Simulation summary

compound  space group  system  theory  remark  result  measured
TiPt2Al  P4/mmm, no. 123  biaxially strained by -1% in the (001) plane  DFT-PBEsol  -  density of electronic states g(E) within roughly 0.4 eV on either side of the Fermi level 0.656 states/eV per atom  -
CaMgCu  Pbcm  neutral Ca interstitial, 24-atom cell  DFT-r2SCAN  -  greatest distance moved by any host atom 0.927 angstrom  -
Nb2AuC  P63/mmc  N substituting for C, 1 in 8  DFT (LDA)  -  density of electronic states g(E) within roughly 0.4 eV on either side of the Fermi level 0.542 states/eV per atom  -
IrFe4Ru4  I4/mmm, no. 139  -  DFT-PBEsol  -  density of electronic states g(E) within roughly 0.4 eV on either side of the Fermi level 1.190 states/eV per atom; near-E_F spin polarization -16.35 %; highest spin moment of any atom 1.469 Bohr magnetons; IrRu8–IrFe8 mixing energy (I4/mmm endmembers as reference) 30.80 meV atom⁻¹  -
CaAuAl  P4/nmm, no. 129  Sn substituting for Al (Sn_{Al}), on 1 of 8 sublattice sites  DFT-HSE06  -  density of electronic states g(E) within roughly 0.4 eV on either side of the Fermi level 0.359 states/eV per atom  -
Cd9SnSe8  Cm, no. 8  pair in the middle configuration  DFT-HSE06  doubtful: it includes the strain energy of another functional's geometry  pair binding energy (negative = bound) -0.573 eV  -
CoFe  Pm-3m, no. 221  -  HSE12s  -  density of electronic states g(E) within roughly 0.2 eV on either side of the Fermi level 0.113 states/eV per atom; near-E_F spin polarization 88.90 %; highest spin moment of any atom 3.421 Bohr magnetons  ordered moment = 2.9 μB (for Fe, ordered alloy, neutron diffraction and magnetometer)
CaMgP(100) surface  I4/mmm, no. 139  4.1 Å slab  r2SCAN+D4  -  EA 2.5 eV  -
Cs2InCrI3Cl3  Fmm2  -  DFT-HSE06  doubtful: the cell and its end members may not have kept one structure  Cs2InCrCl6–Cs2InCrI6 mixing energy (Fm-3m endmembers as reference) 17.20 meV atom⁻¹  -
MgCd2Hg2Te5(100) surface  Imm2, no. 44  9.2 Å slab  DFT-r2SCAN  -  theoretical energy band gap 1.4 eV  -
LaYGa2O6  R32  -  DFT-PBEsol  doubtful: the cell and its end members may not have kept one structure  LaGaO3–YGaO3 mixing energy (R-3c endmembers as reference) 9.785 meV atom⁻¹  -
Hf3S4Se2  P31m, no. 157  freestanding sheet, 1 layer thick  r2SCAN+D3(BJ)  -  energy of cleavage 0.3 J/m2  -
CuTaNbSb3  I212121  -  PET-OMAD-S (machine-learned potential)  -  cell volume per atom 19 Å³/atom  -
Pb3Sn2Se2Te3(100) surface  C2/m, no. 12  6.4 Å slab  HSE12  -  theoretical energy band gap 0.6 eV  -
In2S2Se  -  Sb substituting for Se in a sheet, 11.1% Sb  PBEsol+D3  doubtful: the moment doesn't fit the electron count, so bands are partly filled on this k-mesh  total magnetic moment per cell 0.716 Bohr magnetons; highest spin moment of any atom 0.116 Bohr magnetons  -
orthorhombic barium orthosilicate  Pnma, no. 62  Rb substituting for Ba (Rb_{Ba}) (7-fold site), on 1 of 8 sublattice sites  DFT-PBEsol  -  total magnetic moment per cell 0.998 Bohr magnetons; highest spin moment of any atom 0.144 Bohr magnetons  -
CrPd3Au2  P2/m, no. 10  Ag substituting for Pd (Ag_{Pd}) (next to 6 Au, 2 Cr and 4 Pd), on 1 of 12 sublattice sites  DFT-PBEsol  -  a-axis lattice constant 3.955 angstrom; b-axis lattice constant 3.873 angstrom; c lattice constant 6.294 angstrom; average bond length at the dopant site (12 nearest neighbors) 2.812 angstrom; change in cell volume per atom 0.691 %  -
TiV2N  P4/nmm, no. 129  -  MS-B86bl  -  density of electronic states g(E) within roughly 0.4 eV on either side of the Fermi level 0.786 states/eV per atom  -
Mn2Fe2PdNi3  P4/mmm, no. 123  -  DFT-PBEsol  -  min. optical phonon freq. at Γ (imag. as negative) 81.37 cm⁻¹  -
SrCu2Se2(11-20) surface  P-3m1, no. 164  8.2 Å slab  WC  doubtful: it includes the strain energy of another functional's geometry  specific surface energy 0.4 J/m2  -
TiVCoAl(110) surface  F-43m, no. 216  10.5 Å slab  r2SCAN+rVV10  -  specific surface energy 2.6 J/m2  -
Sn4GeS4Se6  P3m1, no. 156  neutral vacant S site (Vac_{S}) (site 1 of 4), 45-atom cell, μ_i = μ_i(pure element)  r2SCAN+D3(BJ)  doubtful: the cell, or its vacuum, may be too small for this result  E_f -0.2 eV  -
Ca2MnTaO6  P21/m, no. 11  -  r2SCAN+rVV10  -  theoretical largest spacing between adjacent energy levels near the Fermi level 0.249 eV; theoretical occupied-unoccupied gap 0.182 eV  -
CoNiAl2  P4/mmm  -  DFT-PBEsol  -  theoretical energy band gap 0.0 eV  -
In2TeSe  R-3m, no. 166  neutral Se-on-In antisite defect (Se_{In}), 28-atom cell, μ_i = μ_i(pure element)  DFT-PBEsol  -  E_f 0.9 eV  -
Ti5Pd(100) surface  Cmmm, no. 65  8.7 Å slab  PET-OMAD-S (machine-learned potential)  -  specific surface energy 1.8 J/m2  -
SrNiSi3(100) surface  I4mm, no. 107  8.3 Å slab  DFT-r2SCAN  -  WF 3.8 eV  -
SrRuOsO6  P312, no. 149  -  HSE12s  doubtful  theoretical largest spacing between adjacent energy levels near the Fermi level 1.746 eV; theoretical occupied-unoccupied gap 1.746 eV; highest spin moment of any atom 2.160 Bohr magnetons  -
Ti3InN  C2/m  (100) surface, 17.7 Å film  DFT-HSE06  -  theoretical energy band gap 0.0 eV  -
Ag2BiSbF8  I4/mmm  -  WC  -  electron effective mass m* 0.47 m0  -
MgZn2Al2  I4/mmm, no. 139  -  DFT (LDA)  -  density of electronic states g(E) within roughly 0.2 eV on either side of the Fermi level 0.287 states/eV per atom  -
LuAgTe2  P-3m1, no. 164  Se substituting for Te (Se_{Te}), on 1 of 18 sublattice sites  DFT-r2SCAN  -  a-axis lattice constant 4.293 angstrom; c lattice constant 6.973 angstrom; average bond length at the dopant site (6 nearest neighbors) 2.964 angstrom; change in cell volume per atom -0.874 %  -